HSE06 on r²SCAN geometries predicts that an O atom (bonded to 1 Ga and 3 Zn; 2.66 Å from the defect) at an O vacancy (charge 0; the missing O was bonded to 2 In and 1 Zn; nearest metals Zn at 1.7 Å, In at 1.8 Å, In at 2.2 Å, Zn at 2.7 Å and Zn at 3.1 Å) in InGaZnO$_{4}$ in the amorphous state (remark: such values missed their lab check; a learned potential made the glass) has a NQCC C_Q for ¹⁷O of 1.85 MHz.
HSE06 on r²SCAN geometries predicts that an O atom (bonded to 3 In and 1 Zn; 3.04 Å from the defect) at an O vacancy (charge 0; the missing O was bonded to 3 In and 1 Ga; nearest metals Ga at 1.8 Å, In at 2.0 Å, In at 2.4 Å, In at 2.5 Å and Ga at 3.5 Å) in amorphous In-Ga-Zn oxide (In:Ga:Zn = 2:1:2) (remark: such values missed their lab check; a learned potential made the glass) has a NQCC C_Q for ¹⁷O of 3.33 MHz.
LAK on r²SCAN geometries gives an O atom (neighbours In at 2.08 Å (which has 5 O), In at 2.11 Å (5 O), In at 2.24 Å (6 O), In at 2.29 Å (7 O); 2.52 Å from the defect) at interstitial H (charge -1; as H on metal; nearest metals In at 1.9 Å, In at 2.0 Å, In at 2.8 Å, In at 2.8 Å and In at 3.3 Å) in amorphous In2O3 (remark: such values missed their lab check; a learned potential made the glass; usually not the lowest form at this charge; the sign means little, as η is near 1) a NQCC C_Q for ¹⁷O of 2.19 MHz and an asymmetry parameter η of the electric field gradient tensor of 0.92.
LAK on r²SCAN geometries predicts that an O atom (bonded to 3 In and 1 Ga; 3.32 Å from the defect) at interstitial H (charge +1; as a hydroxyl; nearest metals In at 2.6 Å, In at 2.6 Å, In at 2.7 Å, Ga at 2.8 Å and Ga at 2.9 Å) in amorphous In-Ga-Zn oxide (In:Ga:Zn = 3:1:2) (remark: such values missed their lab check; a learned potential made the glass) has a NQCC C_Q for ¹⁷O of 2.48 MHz.